Calculated properties

crystal & symmetry & theory & remark & result & observed \\
\hline
B2 PtMn & Pm-3m & GGA-PBEsol & not the ground state & electronic DOS in a window of about ±0.2 eV centered on the Fermi energy 0.613 states/eV per atom; average Fermi velocity 5.645 10⁵ m/s; spin polarization around the Fermi energy -40.64 %; largest local spin magnetic moment μ_spin 3.840 Bohr magnetons; ħω_p (directional average) 6.793 eV; mean ρ0 × λ over crystal directions 7.567 10⁻¹⁶ Ω m² & PtMn (tetragonal, P4/mmm): ordered moment = 4.3 μB (for Mn, 290 K) \\
ordered In0.5Al0.5Sb & P-4m2 & WC & - & calculated direct band gap 0.494 eV & - \\